DFT results

| Compound | Symmetry | Case | Method | Remark | Result | expt. |
|---|---|---|---|---|---|---|
| Hf1 N4 Sr1 Zr2 | R3m, rhombohedral | Mo substituting for Zr (site 2 of 2), substituted fraction x = 1/8 | PET-OMat-S (machine-learned potential) | - | ΔE_sub 3.14 eV | - |
| Ge2 Ni1 Pt1 | P21/m, monoclinic | Au substituting for Pt, 25% Au-doped | DFT-r2SCAN | - | lattice constant a 5.431 angstrom; lattice parameter b 3.642 angstrom; unit-cell parameter c 6.134 angstrom; mean distance between the dopant and its 10 nearest neighbours 2.754 angstrom; lattice volume change on a per-atom basis 1.775 % | - |
| Cs1 Hg1 | P-1, triclinic | Au substituting for Hg (7-fold site), substituted fraction x = 1/16 | DFT-r2SCAN | - | ΔE_sub -0.18 eV | - |
| ZnSe | Pmmn | (100) surface, 4.0 Å film | HSE03 | - | electron affinity χ 3.29 eV | ZnSe (F-43m): electron affinity 4.09 eV (approximate value) |
| Ba1 La1 O3 Sr1 | C2/c, monoclinic | - | DFT-HSE06 | - | calculated E_gap 0.00 eV | - |
| Cr1 Ir4 | I4/m, tetragonal | (0 0 1) face, 7.5 Å thick | DFT-r2SCAN | - | γ_surf 2.80 J m-2 | - |
| Ir5 Mg1 W4 | P4/mmm, tetragonal | Mn substituting for W (site 1 of 2), substituted fraction x = 1/16 | DFT-r2SCAN | doubtful | total spin moment per cell 1.574 μ_B | - |
| Ga2 O9 Sr3 Ta1 | P-3m1, trigonal | Si substituting for Ga, substituted fraction x = 1/4 | r²SCAN+SOC | - | ΔE_sub -4.31 eV | - |
| Al1 Ga1 In3 P5 | C2221, orthorhombic | - | DFT-r2SCAN | - | formation energy from the elements -0.45 eV per atom | - |
| Ag2 Ge1 Mg1 O4 | I-4, tetragonal | - | DFT-r2SCAN | doubtful: the cell is unstable against strain in DFT | single-crystal elastic constant C44 7.81 GPa; ν_H 0.447; speed of sound (longitudinal, polycrystalline) 4.579 km/s; S-wave velocity of the polycrystalline material 1.422 km/s; θ_D from elastic constants 201.4 K | - |
| FeAl | Pm-3m | Pt substituting for Fe, 25% Pt | AM05+SOC | - | largest single-atom μ_orb (magnitude) 0.032 μ_B | - |
| Cd3 Mg2 Te5 | I-4m2, tetragonal | - | DFT-r2SCAN | - | lattice constant a 4.621 angstrom; unit-cell parameter c 32.43 angstrom; mass density 4.910 g/cm3; mean nearest-neighbour distance 2.813 angstrom; shortest interatomic distance 2.796 angstrom | - |
| Mg1 Se2 Sr1 | R-3m, rhombohedral | (10-10) face, 9.5 Å thick | r²SCAN+SOC | doubtful: the cells may differ in a second way, such as a distortion that only some of them made, so their differences needn't come from the stated change | electron affinity χ 3.15 eV | - |
| Co2Pd3Ni | Cm | Ga substituting for Ni, 1 in 6 | DFT-r2SCAN | doubtful: the cells may differ in a second way, such as a distortion that only some of them made, so their differences needn't come from the stated change | ΔE_sub -1.25 eV | - |
| CrPd3Cu3 | - | (0001) film, about 11 Å thick (on the ordered crystal's own axes) | HISS | not the ground state | calculated E_gap 0.00 eV | - |
| Cd8S7Se | Pmm2 | neutral S-on-Cd antisite (site 5 of 6), 32-atom cell, from the pure elements | DFT-r2SCAN | - | E_form 3.51 eV | - |
| MnCo2In | Fm-3m | - | PBEsol+DMFT | - | max. long-lived d moment (PM state) 3.469 μ_B; maximum instantaneous local moment of a d shell 3.644 μ_B | - |
| Al4 C5 Zr2 | R-3m, rhombohedral | In substituting for Al (site 2 of 2), 8.33% In-doped | DFT-r2SCAN | - | density of states within about 0.4 eV of the Fermi energy 0.148 states/eV per atom | - |
| Mg1 Pt2 Sr1 Ti1 | I-4m2, tetragonal | - | DFT-r2SCAN | - | density of states within about 0.2 eV of the Fermi energy 0.794 states/eV per atom | - |
| zinc-blende InP | F-43m | Ir substituting for In, 1 in 16 | DFT-HSE06 | doubtful | total spin moment per cell 2 μ_B | - |
| I2 S2 Zr1 | P-1, triclinic | 2D slab, 3L | r²SCAN+D3(BJ) | - | electron affinity χ 4.61 eV | - |
| Mn1 Sb1 Te1 | P3m1, trigonal | 2D slab, 3L | r²SCAN+rVV10 | - | cleaving energy 0.63 J m-2 | - |
| C2 P1 S1 V4 | P-6m2, hexagonal | - | DFT-r2SCAN | - | formation energy from the elements -0.84 eV per atom | - |
| C5 Ti3 V2 | C2/m, monoclinic | (0 1 0) face, 6.3 Å thick | v2-sregTM | - | calculated E_gap 0.00 eV | - |
| C6 Fe1 N6 Sn2 | P-3, trigonal | 2D slab, 1 layer thick | TM | - | ionization potential (IP) 5.44 eV | - |
| Y2SSeH2 | P-3m1 | - | DFT-HSE06 | - | effective mass of electrons 0.29 mₑ | - |
| Ti2MnRh2CuGa2 | P-4m2 | neutral Cu vacancy, 32-atom cell | DFT-PBEsol | - | density of states within about 0.4 eV of the Fermi energy 0.468 states/eV per atom | - |
| Na2 O4 Pd1 Zn1 | P2/m, monoclinic | - | MACE-MPA-0 (machine-learned potential) | - | volume 11.4 Å^3/atom | - |
| WSi2C3 | I-4m2 | (100) surface, 4.7 Å film | DFT-PBEsol | - | density of states within about 0.2 eV of the Fermi energy 0.177 states/eV per atom | - |
| Ag1 Cu1 In2 S4 | I-42m, tetragonal | (1 0 0) face, 5.6 Å thick | DFT-HSE06 | - | ionization potential (IP) 6.69 eV | - |
| Hf1 Pt3 S3 Se5 | Cm, monoclinic | neutral S monovacancy (site 3 of 3), 24-atom supercell | MS0 | - | calculated widest gap in the density of states around E_F 0.314 eV; calculated electronic gap between occupied and empty levels 0.000 eV | - |
| Al2 C3 N3 Zr8 | P-3m1, trigonal | B substituting for C (site 1 of 2), substituted fraction x = 1/9 | DFT-r2SCAN | - | lattice constant a 3.306 angstrom; unit-cell parameter c 25.07 angstrom; mean distance between the dopant and its 6 nearest neighbours 2.360 angstrom; lattice volume change on a per-atom basis 0.591 % | - |